First-principles data

Si, zirconium interstitial (Zrᵢ), charge 0, spin 1, about C3v symmetry, nucleus: Si with 4 Si at 2.31 to 2.35 Å, 4.84 Å from the atom with the most spin, mean of 3 alike by HSE (remark: the ground state is unsure; not fully relaxed; the isotropic part lacks core polarization) => isotropic ²⁹Si hyperfine coupling a -14.9 MHz, axial ²⁹Si hyperfine coupling b (A∥ = a + 2b) -0.54 MHz